DFT results

We ran HSE06 on NaTa(AsO4)2 (space group C2/m, No. 12) and found that its calculated E_g is 3.99 eV.
We ran r2SCAN on Ti4NbIr5 (space group P4/mmm) and found that its ρλ figure of merit along the worst transport axis is 17.6 ×10⁻¹⁶ Ω m².
When Hf2Zr4C3P3 (space group C2/c, No. 15) is calculated with r2SCAN, the ΔH_f is -1.24 eV/atom.
When Sc2Ir3Al9 (space group C2/c, No. 15) is calculated with r2SCAN, the DOS(E_F) (with SOC) is 0.33 per eV per atom and the atomization energy per atom with SOC is 5.14 eV/atom.